Calculated properties

Calculations on Sr₄Ti₃O₁₀ in the Ruddlesden-Popper structure with lanthanum on strontium sites and scandium on titanium sites (1 La and 1 Sc in 2 formula units) (lowest-energy arrangement among those sampled, no residual stress, space group P1, a ≤ b on the ideal Ruddlesden-Popper lattice) with PBEsol on r²SCAN+rVV10 geometries (remark: not checked against measurements; the Ruddlesden-Popper cell can't hold tilts that may lower it) yield an average oxygen Born charge along a of -2.96 e, a mean Born effective charge Z*_bb of O of -3.01 e and a site-averaged BEC of O along c of -2.83 e.

Calculations on perovskite BaTiO3 with 2 N for O and 1 O vacancy in 8 formula units (lowest arrangement found, stress-free, space group P1, pseudocubic axes a ≤ b ≤ c) with PBEsol on r²SCAN+rVV10 geometries (remark: not checked against measurements) yield an average oxygen Born charge along a of -3.28 e, a mean Born effective charge Z*_bb of O of -2.95 e, a site-averaged BEC of O along c of -2.77 e, an average nitrogen Born charge along a of -2.08 e, a mean Born effective charge Z*_bb of N of -3.77 e and a site-averaged BEC of N along c of -4.00 e.

Calculations on the 16-formula-unit anatase TiO₂ cell containing 1 substitutional La_Ti and 1 interstitial Li_i (lowest-energy configuration found, zero stress, space group P1, axes of the ideal anatase cell with a ≤ b) with PBEsol on r²SCAN+rVV10 geometries (remark: not checked against measurements) yield an average oxygen Born charge along a of -3.07 e, a mean Born effective charge Z*_bb of O of -3.06 e, a site-averaged BEC of O along c of -2.73 e, an average lithium Born charge along a of 0.99 e, a mean Born effective charge Z*_bb of Li of 0.97 e and a site-averaged BEC of Li along c of 0.93 e.

Calculations on a perovskite BaTiO₃ supercell of 8 formula units with 1 Ba replaced by La and another 1 by Li (most stable configuration found, fully relaxed, P4mm symmetry, pseudocubic a ≤ b ≤ c) with PBEsol on r²SCAN+rVV10 geometries (remark: not checked against measurements) yield an average oxygen Born charge along a of -3.22 e, a mean Born effective charge Z*_bb of O of -3.22 e and a site-averaged BEC of O along c of -2.77 e.